Calculated properties

PbBaO₂ [Pmc2₁] | HSE06+D3 | average distance between Ba and its 4 nearest neighbours: 2.693 angstrom